First-principles data

According to r2SCAN+rVV10, Sc3ZrGaSi2Te [Cmcm] has an elastic shear modulus of 55 GPa and a Young's modulus of elasticity of 133 GPa.
According to r2SCAN, Ca8Mn15CoP16 [P1] has a bulk modulus of 65 GPa.
According to r2SCAN, Ga2Cu6Zr17ScSi28S3(001) [No. 38] (slab: large) has a r2SCAN-calculated adsorption energy E_ads for CO of -0.53 eV.
At the DD-r2SCANH with spin-orbit coupling level, ordered CuAlTe1.5Se0.5 [No. 5] shows an energy by which the lowest direct gap exceeds the band gap with the DD-r2SCANH functional of 0.00 eV.
At the r2SCAN level, CrMgN2 [No. 15] shows a ρ of 4.65 g/cm^3, a cohesive energy of 4.45 eV per atom and a DOS at EF of 0.357 per eV per atom.
At the r2SCAN level, TaInMg2O6 [No. 146] shows a mean atomic volume of 11.3 Å³ per atom.
According to r2SCAN+rVV10, Ca3TeSeS [P3m1] has a ρ of 3.72 g/cm^3, a decomposition energy ΔEd (compound minus competing phases) of 35 meV atom⁻¹ and a cohesive energy of 4.70 eV per atom.
At the r2SCAN+rVV10 level, SbTe3(10-12) [No. 164] shows an electron work function of 4.82 eV.
According to r2SCAN, NdNi4Si [Cmmm] has a bulk modulus of 159 GPa.
At the r2SCAN+rVV10 level, the (001) surface of InGa2Te3 [C2/m] shows an ionization energy of 5.19 eV.
According to HSE06, Te2O5 [No. 4] has a net spin moment of 0.00 μB/atom.
At the r2SCAN level, AlHg2NaO4 [No. 13] shows a calculated band gap of 2.05 eV.